According to HSE03, a (010)-oriented surface of monoclinic AgAlSSe in Cc, no. 9 (film thickness 12.5 Å) has a computed minimum direct band gap of 2.578 eV.

At the HSE06@PBE level, a (010)-oriented surface of monoclinic Hg3O2Cl2 in P21/c, no. 14 (film thickness 10.6 Å) (remark: doubtful: the cells may differ in a second way, such as a distortion that only some of them made, so their differences needn't come from the stated change) shows a computed minimum direct band gap of 3.272 eV.

According to PBE+D3, tetragonal barium tetrafluorostannate has a computed minimum direct band gap of 3.586 eV.

According to PBE+D3(BJ), a free-standing 2D crystal of monoclinic In2GaSe3 in Cm, no. 8 (layer count 1) has a computed minimum direct band gap of 1.786 eV.